Calculated properties

Formula & Space group & Method & Minimum first-shell coordination distance d_min of Sc [Å] & Maximum first-shell Sc–neighbour separation r_max [Å] \\
\hline
Sc3InN4 & C2/m & GGA-PBE & 2.221 & 2.296 \\